Calculated properties

RbAgAsCl6 (#5), on the lattice of KAgAsCl6 / r²SCAN (remark: doubtful: two programs disagree under PBEsol) / average of the 6 shortest interatomic distances from the Rb site: 3.210 Å
Rb3Ag2AuCl6 (C2/m) / PBEsol / average of the 6 shortest interatomic distances from the Rb site: 3.271 Å
Rb4HClBr2 (#10) / HSE06 / average of the 6 shortest interatomic distances from the Rb site: 3.357 Å
Rb3La3S3Te2Se (Cm) / r²SCAN / average of the 6 shortest interatomic distances from the Rb site: 3.521 Å